{"compound": "barium magnesium antimonide Ba2Mg2Sb3", "space_group": "C2/m, monoclinic", "method": "PET-OMat-S (machine-learned potential)", "remark": "without LO-TO splitting", "maximum zone-center phonon frequency (no LO-TO splitting) [cm⁻¹]": 250}